Calculations on tetragonal ZrCrMnOs [I$\bar{4}$m2] with r2SCAN yield a density of states within about 0.4 eV of the Fermi level of 1.216 states/eV per atom, a spin polarisation near the Fermi level of 22.93 % and a largest spin moment on one atom of 3.254 μB.
With RPBE, we obtain for L12 Fe$_3$Pt [Pm$\bar{3}$m] (external pressure of 6 GPa) a magnetic moment of 2.12 μB/atom. Measurements on Fe3Pt (Cu3Au (L1_2) type, ordered, Pm-3m) at ambient pressure find a saturation moment per atom of 2.2 μB (extrapolated to 0 K, magnetization).